DFT results

| formula | space group | case | expt. | method | bulk modulus K [GPa] |
|---|---|---|---|---|---|
| AgAuSnO2 | C2/c, no. 15 | fixed AgAuPbO2 cell | - | MACE-MPA-0 (machine-learned potential) | 25 |
| Sc2CuGe3 | P-6m2 | - | - | PBEsol | 95 |
| HfO2 | P42/nmc | - | HfO2 (PbCl2 type, Pnma): bulk modulus 340 GPa | PBEsol | 201 |
| Pt5Cu2Al7 | Cmmm, no. 65 | - | - | PET-OMat-S (machine-learned potential) | 160 |
| FeRuIr4 | P2/m, no. 10 | - | - | PET-OMat-S (machine-learned potential) | 238 |
| Fr4CdP2 | R-3m | - | - | PBEsol | 14 |
| LuHOSe | P2_1/m, no. 11 | - | - | r²SCAN | 75 |
| Na2MgSnSSe3 | Cm, no. 8 | - | - | PBEsol | 31 |
| COSe | R3m, no. 160 | fixed COS cell | - | LDA | 23 |
| paraelectric LiNbO3 | R-3c | - | LiNbO3 (trigonal, R3c): bulk modulus 117.38 GPa (single crystal, 298 K, Hill average of single-crystal constants, adiabatic, ultrasonic pulse) | r²SCAN | 159 |
| AgInSn | F-43m, no. 216 | fixed CuInSn cell | - | r²SCAN | 125 |
| Be3HgTe4 | P-43m, no. 215 | - | - | r²SCAN | 54 |